Computed values

When the reaction La-O + H2 → La-H + H-O of one molecule with one La-O bond in La$_{2}$Si$_{2}$O$_{7}$ with an amorphous structure (at one 2.43 Å bond picked as typical, with the attacked La bonded to 8 O, and the leaving O to 1 Si and 2 La at angles of 108° and 157° to the bond) is calculated with r2SCAN+rVV10 (remark: a learned potential made the glass), the zero-point vibrational energy correction for the pre-reactive complex with respect to the separated molecule and glass is 0.16 eV.

When the reaction S-S + HBr → S-Br + H-S of one molecule with one S-S bond in GeS$_{2}$ with an amorphous structure (at one 2.06 Å bond picked as typical, with the attacked S bonded to 2 S, and the leaving S to 1 S and 1 Ge at an angle of 96° to the bond) is calculated with r2SCAN+rVV10 (remark: a learned potential made the glass), the zero-point vibrational energy correction for the pre-reactive complex with respect to the separated molecule and glass is 0.04 eV, the ZPE correction to the TS energy (relative to the gas-phase molecule and the empty glass) is 0.06 eV and the ZPVE contribution to the reaction energy ΔE$_{r}$ (w.r.t. the gas-phase reactant and guest-free glass) is 0.06 eV.